Computed values

We ran DFT-LDA on a nanosheet of indium(II) sulfide (with the lattice vectors of InSe) and found that its computed Eg is 1.27 eV. We ran HSE06 hybrid DFT on rhombohedral Ru4SiGe3 (R3) and found that its computed Eg is 0.60 eV.